Computed values

- thermal ALD growth of Mo on the (110) surface of molybdenum by successive exposures to bis(cyclopentadienyl)dihydridomolybdenum(IV), HI and H2, doses: 10 Pa for 2 s then 100 Pa for 10 s then 100 Pa for 10 s, with 5 s purges: a mean-field microkinetic model on rev-vdW-DF2 (worse than guessing on published processes) (remark: this model missed its lab check; the model has no sink for the precursor's carbon, so any that stays limits growth; no growth of Mo, with solid MoC favoured; that may be false, as this functional puts deposition too far uphill) net Mo growth per cycle (100 °C) 0.00 atoms/nm², net Mo growth per cycle (200 °C) 0.00 atoms/nm², net Mo growth per cycle (300 °C) 0.00 atoms/nm², net Mo growth per cycle (400 °C) 0.0082 atoms/nm²